Calculated properties

With HSE06, we obtain for Sr3Lu4O9 (space group R3) a theoretical VBM–CBM gap of 4.96 eV.